Calculated properties

Within r2SCAN+rVV10 with HSE06 band edges, the hexagonal BN(0001)/Zn2SnO4(001) [spinel (100)] interface is found to have a valence band discontinuity ΔE_v (positive if higher in the film) of 0.572 eV and a conduction band discontinuity ΔE_c (positive if higher in the film) of 3.27 eV.
Within r2SCAN+rVV10 with HSE06 band edges, the Tm2O3(110)/trigonal La2O3(0001) interface (remark: 4f levels left out) is found to have a valence band discontinuity ΔE_v (positive if higher in the film) of -0.232 eV and a conduction band discontinuity ΔE_c (positive if higher in the film) of 0.139 eV.